We ran PBE0-D3(BJ)//ωB97X-D3(BJ) on the gas-phase protolysis RuOF4 + HBr → RuOBrF3 + HF (remark: the same calculation in ωB97M-V missed its lab check on activation energies; part of the path wasn't followed, so the barrier may be higher) and found that its enthalpy of the singlet transition state relative to the separated reactants at 298 K is 33.6 kJ mol⁻¹.
When the reaction Ir(EtCp)(cod)* + O* → Ir(EtCp)* + cyclo[CH(O)CH2CH2CHCHCH2CH2CH]* on Ir(111) precovered with 5.0 O per nm² (1.61 nm² cell, cod: 1,5-cyclooctadiene) is calculated with optB88-vdW//rev-vdW-DF2 (remark: the same calculation in rev-vdW-DF2 missed its lab check on clean surfaces' barriers; DFT didn't follow the whole path), the transition-state energy relative to the separately adsorbed reactants is 2.07 eV.
When the reaction cyclo[CCHCHCHCH]* → CHCHCHCCH* on Co/Si-terminated CoSi2(110) is calculated with optB88-vdW//rev-vdW-DF2 (remark: not checked against measurements), the reaction energy at infinite separation of the adsorbed species is -0.43 eV.
When Sc on Al's site next to Ti on Al's site in wurtzite AlN [P63mc] (charge -1, spin 1, about Cs symmetry, nucleus: Sc with 4 N at 2.05 to 2.09 Å, part of the defect, 2.85 Å from the atom with the most spin) is calculated with PBEsol on HSE06 geometries (remark: transition-metal guests' couplings missed their lab check; the orbital term is left out, and may be large), the a_iso(⁴⁵Sc) is -6.50 MHz and the anisotropic hyperfine constant b of ⁴⁵Sc (A∥ = a + 2b) is 4.54 MHz.
When the C-Sb pair (C_Si–Sb_Si) in Si (net spin moment: 0 μB for charge +1, 1 μB for charge 0) is calculated with r²SCAN (remark: the pair isn't bound at some charges; from an extrapolated curve; such values missed their lab check), the Franck–Condon energy EFC in final charge state 0, from the ground-state geometry of initial charge state +1 is 0.19 eV and the Huang–Rhys factor in charge state 0, starting from the geometry of charge state +1 is 9.9.
We ran r2SCAN+rVV10 on Zn on B's site beside an adatom of H in free-standing monolayer h-BN and found that its thermodynamically stable charge state with the Fermi level at mid-gap is 0.00 e.
When a Pca2_1 HfO2 (111) slab in vacuum (2 cation layers) (P ∥ c, 4 × (O → 2 F) per face, 45 Å² cell) is calculated with HSE06 on r2SCAN+rVV10 geometries (remark: this method missed its lab check; it may have no barrier to the lower form; only metastable; the k-mesh can miss a band edge), the ionization energy from the bulk VBM at the positive polar surface is 10.71 eV and the ionization energy from the bulk VBM at the negative polar surface is 11.15 eV.
When the F-F pair (F_O–F_O) in monoclinic ZrO2 [P2_1/c] (charge +1, spin 1/2, on the O site with 3 Zr at a mean 2.09 Å and the O site with 3 Zr at a mean 2.09 Å, about C1 symmetry, nucleus: Zr with 7 O at 2.05 to 2.25 Å, 3.34 Å from the atom with the most spin) is calculated with DD-PBE0 on HSE06 geometries (remark: not checked against measurements), the quadrupole interaction constant eQV_zz/h for zirconium-91 is -29.0 MHz.